Simulation summary

crystal & space group & case & method & remark & result \\
\hline
NiAl4 & I4/mmm & - & PBEsol & - & lowest optical phonon frequency at Γ (imaginary shown as negative) 84.62 cm-1 \\
SnLaMg & I4/mmm & - & r²SCAN & - & polarization-averaged intraband plasma energy 2.369 eV; ω_p (basal plane) 2.496 eV; c-axis unscreened plasma energy 2.091 eV; direction-averaged ρλ 32.42 10⁻¹⁶ Ω m²; in-plane ρ_0 × λ (⊥ c) 32.64 10⁻¹⁶ Ω m²; c-axis resistivity–mean free path product 31.99 10⁻¹⁶ Ω m² \\
InPd4Au & P3m1 & cell parameters taken from AuAg4In & PBEsol & doubtful & density of states within about 0.2 eV of the Fermi energy 1.138 states/eV per atom \\
Hg2Mg4SeTe5 & P3m1 & +1.6% uniaxial strain along [11-20], other dimensions held & r²SCAN & - & mean distance to the closest neighbouring atom 2.767 Å; minimum first-shell distance around Te 2.797 Å; largest Te–ligand distance in the first coordination shell 2.855 Å \\